Relaxed structures from a DFT study of Co on Ge's site at the Lomer edge dislocation in Ge (Fd-3m)

They can include metastable forms and reference structures, such as a clean host or a free molecule. Learned potentials proposed many of the starting structures, and made any amorphous part.

The defect in the dipole's cell (CoGe559, net moment 0.7 μB), relaxed in r2SCAN:
560
Lattice="19.962 -20.1924 -2.0262 19.9653 20.1924 1.9898 0 0 16.0607" pbc="T T T"
Ge 20.05 -18.043 -0.031
Ge 18.177 -16.552 -0.022
Ge 22.154 -16.589 -0.025
Ge 20.496 -12.273 -0.02
Ge 24.509 -12.265 -0.02
Ge 16.593 -12.222 -0.02
Ge 12.671 -12.107 -0.023
Ge 10.656 -10.778 -0.015
Ge 14.669 -10.773 -0.016
Ge 18.564 -10.798 -0.019
Ge 22.503 -10.819 -0.022
Ge 26.572 -10.841 -0.023
Ge 8.642 -6.777 -0.007
Ge 12.638 -6.777 -0.012
Ge 16.517 -6.612 -0.015
Ge 20.393 -6.491 -0.021
Ge 24.427 -6.448 -0.025
Ge 28.557 -6.305 -0.025
Ge 32.652 -6.307 -0.031
Ge 10.641 -5.479 -0.009
Ge 6.776 -5.267 -0.007
Ge 14.506 -5.269 -0.011
Ge 18.355 -5.057 -0.018
Ge 22.335 -5.031 -0.022
Ge 26.399 -4.953 -0.026
Ge 34.802 -4.951 -0.043
Ge 30.601 -4.774 -0.032
Ge 9.393 -1.312 -0.009
Ge 11.886 -1.313 -0.008
Ge 5.63 -0.819 -0.007
Ge 15.646 -0.821 -0.015
Ge 1.594 -0.736 -0.015
Ge 19.682 -0.744 -0.019
Ge 23.726 -0.689 -0.022
Ge 27.834 -0.552 -0.028
Ge 33.394 -0.563 -0.048
Ge 37.144 -2.096 1.936
Ge 19.683 -19.437 1.99
Ge 22.338 -15.161 1.987
Ge 18.363 -15.139 1.99
Ge 20.399 -13.701 1.988
Ge 24.426 -13.736 1.983
Ge 16.524 -13.589 1.992
Ge 10.65 -9.442 1.996
Ge 14.664 -9.433 1.992
Ge 18.561 -9.404 1.99
Ge 22.503 -9.366 1.985
Ge 26.574 -9.337 1.983
Ge 30.607 -9.333 1.98
Ge 8.635 -8.113 2
Ge 12.66 -8.11 1.996
Ge 16.59 -7.985 1.993
Ge 20.489 -7.92 1.987
Ge 24.502 -7.915 1.983
Ge 28.583 -7.821 1.981
Ge 10.64 -4.176 1.998
Ge 6.864 -3.904 2
Ge 14.415 -3.906 1.996
Ge 18.167 -3.638 1.988
Ge 22.153 -3.595 1.985
Ge 26.271 -3.489 1.981
Ge 34.95 -3.493 1.966
Ge 30.615 -3.238 1.976
Ge 8.867 -2.602 1.998
Ge 12.413 -2.602 2
Ge 5.187 -2.217 2.001
Ge 16.094 -2.218 1.993
Ge 20.048 -2.152 1.99
Ge 24.072 -2.107 1.986
Ge 28.244 -1.967 1.981
Ge 32.981 -1.966 1.968
Ge 8.272 1.971 2.001
Ge 13.011 1.972 1.995
Ge 4.105 2.112 2.002
Ge 17.181 2.114 1.992
Ge 21.205 2.158 1.988
Ge 25.16 2.223 1.985
Ge 36.074 2.211 1.97
Ge 28.841 2.604 1.976
Ge 32.388 2.597 1.975
Ge 10.64 3.242 1.998
Ge 6.301 3.498 2.001
Ge 14.983 3.497 1.996
Ge 19.099 3.603 1.993
Ge 23.087 3.644 1.99
Ge 26.839 3.91 1.983
Ge 34.395 3.895 1.971
Ge 30.618 4.174 1.977
Ge 8.622 7.83 2.001
Ge 12.671 7.832 1.997
Ge 16.751 7.926 1.994
Ge 20.76 7.926 1.99
Ge 24.661 7.987 1.986
Ge 28.597 8.103 1.98
Ge 10.643 9.338 1.999
Ge 14.681 9.351 1.994
Ge 18.75 9.379 1.991
Ge 22.688 9.408 1.988
Ge 26.593 9.427 1.984
Ge 24.723 13.592 1.982
Ge 20.833 13.742 1.969
Ge 16.819 13.758 1.985
Ge 18.887 15.216 1.957
Ge 22.888 15.151 1.979
Ge 20.051 -18.044 4.012
Ge 18.178 -16.553 4
Ge 22.154 -16.589 3.998
Ge 20.496 -12.273 3.996
Ge 24.508 -12.266 3.988
Ge 16.592 -12.222 4.003
Ge 12.67 -12.106 4.01
Ge 10.655 -10.777 4.01
Ge 14.669 -10.773 4.002
Ge 18.564 -10.798 3.999
Ge 22.502 -10.819 3.991
Ge 26.572 -10.841 3.986
Ge 8.644 -6.778 4.006
Ge 12.639 -6.777 4.003
Ge 16.517 -6.612 3.999
Ge 20.394 -6.49 3.993
Ge 24.429 -6.447 3.99
Ge 28.561 -6.302 3.988
Ge 32.661 -6.304 3.984
Ge 10.642 -5.479 4.006
Ge 6.779 -5.268 4.007
Ge 14.507 -5.269 4.003
Ge 18.355 -5.057 3.997
Ge 22.336 -5.031 3.993
Ge 26.401 -4.952 3.989
Ge 34.817 -4.946 3.982
Ge 30.609 -4.77 3.986
Ge 9.393 -1.313 4.006
Ge 11.886 -1.313 4.007
Ge 5.63 -0.821 4.011
Ge 15.646 -0.821 4
Ge 1.601 -0.744 4.014
Ge 19.682 -0.744 3.997
Ge 23.727 -0.689 3.993
Ge 37.494 -0.691 3.98
Ge 27.835 -0.552 3.989
Ge 33.391 -0.558 3.983
Ge 7.86 0.555 4.009
Ge 13.419 0.555 4.003
Ge 3.756 0.698 4.013
Ge 17.526 0.695 4
Ge 21.571 0.75 3.997
Ge 25.608 0.826 3.993
Ge 35.62 0.821 3.981
Ge 29.369 1.316 3.985
Ge 31.862 1.313 3.986
Ge 10.645 4.778 4.006
Ge 6.436 4.958 4.009
Ge 14.853 4.961 4.003
Ge 18.916 5.038 4
Ge 22.896 5.062 3.996
Ge 26.745 5.272 3.991
Ge 34.482 5.256 3.983
Ge 30.614 5.474 3.986
Ge 8.591 6.31 4.006
Ge 12.694 6.312 4.004
Ge 16.825 6.458 4.002
Ge 20.857 6.498 3.999
Ge 24.733 6.618 3.996
Ge 28.617 6.774 3.99
Ge 32.617 6.765 3.984
Ge 18.749 10.835 3.997
Ge 22.678 10.815 3.988
Ge 26.585 10.77 3.991
Ge 14.683 10.858 4
Ge 24.66 12.22 3.991
Ge 16.75 12.288 3.995
Ge 20.747 12.304 3.986
Ge 12.666 12.371 4.002
Ge 19.094 16.609 3.993
Ge 23.074 16.561 3.993
Ge 21.2 18.053 3.987
Ge 19.679 -19.425 6.045
Ge 18.37 -15.14 6.01
Ge 22.355 -15.145 5.998
Ge 20.405 -13.7 6.002
Ge 24.436 -13.726 5.993
Ge 16.528 -13.596 6.013
Ge 10.644 -9.433 6.013
Ge 14.664 -9.43 6.008
Ge 18.564 -9.401 6.006
Ge 22.503 -9.367 5.999
Ge 26.572 -9.339 5.995
Ge 30.607 -9.334 5.991
Ge 8.63 -8.107 6.016
Ge 12.659 -8.108 6.012
Ge 16.591 -7.983 6.008
Ge 20.491 -7.919 6.002
Ge 24.501 -7.916 5.998
Ge 28.581 -7.823 5.993
Ge 10.64 -4.177 6.013
Ge 6.864 -3.905 6.016
Ge 14.415 -3.907 6.01
Ge 18.166 -3.639 6.003
Ge 22.153 -3.596 6
Ge 26.271 -3.489 5.997
Ge 34.95 -3.495 5.999
Ge 30.615 -3.239 5.996
Ge 8.867 -2.602 6.014
Ge 12.413 -2.602 6.015
Ge 5.188 -2.218 6.021
Ge 16.093 -2.219 6.008
Ge 20.048 -2.152 6.005
Ge 24.072 -2.107 6.001
Ge 37.144 -2.097 6.023
Ge 28.244 -1.967 5.998
Ge 32.982 -1.966 5.997
Ge 8.272 1.971 6.017
Ge 13.011 1.972 6.01
Ge 4.106 2.111 6.024
Ge 17.181 2.113 6.007
Ge 21.205 2.158 6.003
Ge 25.16 2.222 6
Ge 36.075 2.21 5.993
Ge 28.842 2.603 5.995
Ge 32.389 2.596 5.997
Ge 10.64 3.242 6.013
Ge 6.301 3.497 6.017
Ge 14.983 3.496 6.011
Ge 19.099 3.603 6.008
Ge 23.087 3.643 6.005
Ge 26.84 3.909 5.998
Ge 34.396 3.894 5.996
Ge 30.618 4.173 5.995
Ge 8.621 7.829 6.013
Ge 12.672 7.833 6.011
Ge 16.751 7.928 6.009
Ge 20.76 7.929 6.005
Ge 24.655 7.995 6.001
Ge 28.595 8.105 5.997
Ge 10.643 9.338 6.012
Ge 14.683 9.354 6.009
Ge 18.751 9.383 6.008
Ge 22.68 9.421 6.003
Ge 26.59 9.43 6.001
Ge 24.727 13.589 6
Ge 16.825 13.749 6.008
Ge 20.851 13.718 6.006
Ge 22.893 15.146 6.003
Ge 18.908 15.175 6.006
Ge 18.205 -16.572 8.01
Ge 22.18 -16.565 8.002
Ge 20.497 -12.275 8.012
Ge 24.509 -12.264 8.005
Ge 16.595 -12.218 8.016
Ge 12.667 -12.097 8.018
Ge 10.653 -10.772 8.02
Ge 14.671 -10.771 8.016
Ge 18.566 -10.797 8.013
Ge 22.502 -10.82 8.007
Ge 26.572 -10.841 8.003
Ge 8.64 -6.775 8.023
Ge 12.638 -6.776 8.018
Ge 16.517 -6.611 8.014
Ge 20.394 -6.49 8.009
Ge 24.427 -6.448 8.005
Ge 28.556 -6.306 8
Ge 32.652 -6.309 7.998
Ge 10.64 -5.478 8.022
Ge 6.775 -5.265 8.025
Ge 14.506 -5.268 8.019
Ge 18.355 -5.056 8.012
Ge 22.335 -5.031 8.008
Ge 26.398 -4.953 8.005
Ge 34.801 -4.954 8.007
Ge 30.6 -4.776 8.003
Ge 9.394 -1.313 8.022
Ge 11.887 -1.314 8.022
Ge 5.631 -0.82 8.03
Ge 15.646 -0.821 8.015
Ge 1.595 -0.738 8.043
Ge 19.682 -0.744 8.012
Ge 23.726 -0.689 8.008
Ge 27.834 -0.552 8.006
Ge 33.395 -0.564 8.014
Ge 7.862 0.555 8.025
Ge 13.42 0.555 8.018
Ge 3.756 0.698 8.034
Ge 17.526 0.695 8.015
Ge 21.571 0.75 8.011
Ge 25.608 0.825 8.008
Ge 35.632 0.812 8.004
Ge 29.371 1.313 8.002
Ge 31.865 1.306 8.004
Ge 10.646 4.779 8.02
Ge 6.441 4.961 8.023
Ge 14.854 4.961 8.018
Ge 18.917 5.038 8.014
Ge 22.897 5.062 8.011
Ge 34.498 5.228 8.022
Ge 26.747 5.271 8.004
Ge 30.617 5.473 8.004
Ge 8.594 6.312 8.02
Ge 12.695 6.312 8.018
Ge 16.826 6.458 8.017
Ge 20.858 6.498 8.014
Ge 24.735 6.616 8.007
Ge 32.631 6.748 8.011
Ge 28.62 6.773 8.006
Ge 18.749 10.835 8.018
Ge 22.678 10.815 8.017
Ge 26.584 10.771 8.008
Ge 14.682 10.857 8.018
Ge 24.659 12.221 8.01
Ge 16.749 12.287 8.02
Ge 20.747 12.303 8.025
Ge 12.665 12.369 8.018
Ge 19.095 16.607 8.022
Ge 23.075 16.561 8.014
Ge 21.2 18.052 8.019
Ge 20.112 -18.026 8.053
Ge 37.499 -0.711 8.091
Ge 19.59 -19.424 10.024
Ge 18.367 -15.148 10.019
Ge 22.357 -15.145 10.017
Ge 20.401 -13.705 10.018
Ge 24.435 -13.726 10.013
Ge 16.533 -13.594 10.022
Ge 10.646 -9.433 10.027
Ge 14.665 -9.429 10.022
Ge 18.564 -9.402 10.02
Ge 22.503 -9.367 10.014
Ge 26.573 -9.339 10.011
Ge 30.605 -9.335 10.007
Ge 8.632 -8.108 10.031
Ge 12.66 -8.107 10.027
Ge 16.592 -7.983 10.023
Ge 20.491 -7.919 10.018
Ge 24.501 -7.916 10.013
Ge 28.581 -7.823 10.01
Ge 10.639 -4.176 10.029
Ge 6.862 -3.902 10.033
Ge 14.415 -3.907 10.026
Ge 18.166 -3.638 10.018
Ge 22.151 -3.596 10.015
Ge 26.265 -3.49 10.012
Ge 34.943 -3.494 10.008
Ge 30.603 -3.238 10.005
Ge 8.867 -2.601 10.03
Ge 12.414 -2.603 10.03
Ge 5.185 -2.215 10.038
Ge 16.093 -2.218 10.024
Ge 20.046 -2.152 10.02
Ge 24.068 -2.108 10.017
Ge 28.237 -1.972 10.013
Ge 32.962 -1.99 10.018
Ge 8.279 1.973 10.031
Ge 13.012 1.972 10.025
Ge 4.119 2.122 10.038
Ge 17.182 2.114 10.022
Ge 21.206 2.158 10.018
Ge 25.161 2.222 10.015
Ge 36.124 2.152 10.04
Ge 28.848 2.602 10.01
Ge 32.395 2.588 10.016
Ge 10.643 3.242 10.028
Ge 6.31 3.5 10.03
Ge 14.984 3.497 10.026
Ge 19.1 3.603 10.023
Ge 23.088 3.644 10.02
Ge 34.427 3.846 10.037
Ge 26.844 3.907 10.013
Ge 30.628 4.17 10.011
Ge 8.622 7.83 10.028
Ge 12.671 7.831 10.026
Ge 16.751 7.926 10.024
Ge 20.76 7.926 10.021
Ge 24.661 7.987 10.015
Ge 28.596 8.105 10.012
Ge 10.643 9.338 10.026
Ge 14.681 9.351 10.025
Ge 18.75 9.379 10.025
Ge 22.688 9.408 10.018
Ge 26.592 9.428 10.015
Ge 24.723 13.592 10.019
Ge 20.834 13.741 10.042
Ge 16.819 13.756 10.029
Ge 22.888 15.151 10.027
Ge 18.887 15.214 10.054
Ge 37.059 -2.006 10.244
Ge 20.112 -18.023 11.99
Ge 18.203 -16.571 12.029
Ge 22.179 -16.564 12.032
Ge 20.497 -12.274 12.024
Ge 24.509 -12.264 12.023
Ge 16.595 -12.218 12.026
Ge 12.667 -12.097 12.03
Ge 10.652 -10.772 12.036
Ge 14.671 -10.771 12.03
Ge 18.567 -10.797 12.028
Ge 22.503 -10.82 12.023
Ge 26.572 -10.841 12.02
Ge 8.643 -6.776 12.038
Ge 12.639 -6.776 12.033
Ge 16.518 -6.611 12.03
Ge 20.394 -6.49 12.024
Ge 24.427 -6.449 12.021
Ge 28.557 -6.304 12.018
Ge 32.648 -6.314 12.015
Ge 10.642 -5.479 12.037
Ge 6.778 -5.267 12.039
Ge 14.507 -5.268 12.034
Ge 18.355 -5.056 12.027
Ge 22.335 -5.031 12.024
Ge 26.397 -4.953 12.02
Ge 34.786 -4.955 12.011
Ge 30.6 -4.773 12.015
Ge 9.396 -1.312 12.037
Ge 11.888 -1.315 12.038
Ge 5.635 -0.813 12.042
Ge 15.646 -0.821 12.03
Ge 1.576 -0.67 12.044
Ge 19.681 -0.744 12.027
Ge 23.726 -0.689 12.023
Co 37.622 -0.654 12.008
Ge 27.832 -0.553 12.019
Ge 33.408 -0.579 12.012
Ge 7.867 0.558 12.04
Ge 13.42 0.555 12.034
Ge 35.774 0.59 12.015
Ge 3.765 0.706 12.044
Ge 17.526 0.695 12.03
Ge 21.57 0.75 12.027
Ge 25.607 0.825 12.023
Ge 29.375 1.307 12.015
Ge 31.872 1.288 12.016
Ge 10.646 4.779 12.036
Ge 6.442 4.963 12.039
Ge 14.853 4.96 12.033
Ge 18.916 5.038 12.03
Ge 22.897 5.061 12.026
Ge 26.747 5.269 12.019
Ge 34.489 5.251 12.013
Ge 30.616 5.475 12.015
Ge 8.595 6.313 12.037
Ge 12.695 6.311 12.034
Ge 16.825 6.457 12.032
Ge 20.858 6.497 12.029
Ge 24.736 6.614 12.024
Ge 28.618 6.773 12.019
Ge 32.622 6.761 12.014
Ge 18.748 10.833 12.032
Ge 22.685 10.804 12.025
Ge 26.586 10.769 12.022
Ge 14.682 10.856 12.032
Ge 24.661 12.217 12.024
Ge 16.746 12.286 12.036
Ge 20.756 12.286 12.03
Ge 12.662 12.366 12.033
Ge 23.065 16.572 12.035
Ge 19.045 16.68 12.079
Ge 21.192 18.067 12.055
Ge 37.056 -2 13.777
Ge 19.679 -19.423 13.997
Ge 18.37 -15.14 14.03
Ge 22.355 -15.144 14.038
Ge 20.405 -13.7 14.034
Ge 24.436 -13.726 14.034
Ge 16.527 -13.595 14.031
Ge 10.646 -9.433 14.042
Ge 14.665 -9.43 14.037
Ge 18.564 -9.401 14.035
Ge 22.503 -9.367 14.03
Ge 26.573 -9.339 14.029
Ge 30.605 -9.334 14.026
Ge 8.632 -8.108 14.046
Ge 12.661 -8.108 14.042
Ge 16.592 -7.983 14.038
Ge 20.491 -7.919 14.033
Ge 24.501 -7.916 14.029
Ge 28.581 -7.822 14.026
Ge 10.639 -4.176 14.044
Ge 6.862 -3.903 14.046
Ge 14.415 -3.907 14.042
Ge 18.166 -3.639 14.034
Ge 22.151 -3.596 14.03
Ge 26.265 -3.489 14.026
Ge 34.939 -3.492 14.013
Ge 30.602 -3.237 14.026
Ge 8.867 -2.601 14.044
Ge 12.413 -2.603 14.046
Ge 5.184 -2.216 14.046
Ge 16.093 -2.218 14.039
Ge 20.046 -2.152 14.036
Ge 24.068 -2.108 14.032
Ge 28.237 -1.971 14.027
Ge 32.96 -1.987 14.008
Ge 8.279 1.974 14.047
Ge 13.013 1.972 14.041
Ge 4.12 2.124 14.048
Ge 17.182 2.114 14.037
Ge 21.206 2.158 14.033
Ge 25.161 2.222 14.03
Ge 36.121 2.155 13.983
Ge 28.848 2.602 14.019
Ge 32.394 2.588 14.016
Ge 10.643 3.242 14.044
Ge 6.311 3.501 14.048
Ge 14.984 3.496 14.041
Ge 19.1 3.602 14.038
Ge 23.088 3.643 14.035
Ge 34.424 3.849 13.99
Ge 26.844 3.907 14.027
Ge 30.627 4.17 14.02
Ge 8.622 7.831 14.045
Ge 12.671 7.831 14.042
Ge 16.75 7.926 14.04
Ge 20.76 7.926 14.036
Ge 24.66 7.987 14.031
Ge 28.596 8.105 14.026
Ge 10.643 9.338 14.043
Ge 14.68 9.351 14.04
Ge 18.75 9.378 14.038
Ge 22.687 9.408 14.033
Ge 26.591 9.428 14.03
Ge 24.728 13.589 14.031
Ge 20.851 13.714 14.037
Ge 16.817 13.761 14.038
Ge 22.893 15.143 14.034
Ge 18.915 15.175 14.036
Ge 37.498 -0.708 15.93
Ge 13.42 0.555 16.049
Ge 17.526 0.695 16.046
Ge 21.571 0.75 16.042
Ge 25.608 0.825 16.039
Ge 35.631 0.815 16.018
Ge 29.37 1.315 16.029
Ge 31.863 1.307 16.028
Ge 14.853 4.96 16.049
Ge 18.917 5.038 16.045
Ge 22.897 5.061 16.041
Ge 34.497 5.228 16.005
Ge 26.748 5.269 16.033
Ge 30.617 5.472 16.027
Ge 12.695 6.312 16.05
Ge 16.825 6.457 16.047
Ge 20.858 6.497 16.044
Ge 24.736 6.615 16.039
Ge 32.63 6.748 16.017
Ge 28.62 6.772 16.033
Ge 18.748 10.833 16.045
Ge 22.685 10.804 16.042
Ge 26.587 10.769 16.037
Ge 14.682 10.856 16.048
Ge 24.662 12.217 16.038
Ge 16.746 12.286 16.041
Ge 20.756 12.286 16.041
Ge 12.662 12.366 16.048
Ge 23.064 16.572 16.034
Ge 19.043 16.683 15.993
Ge 21.193 18.069 16.013
Ge 7.861 0.556 16.054
Ge 3.756 0.7 16.052
Ge 10.646 4.779 16.052
Ge 6.442 4.963 16.056
Ge 8.595 6.312 16.054
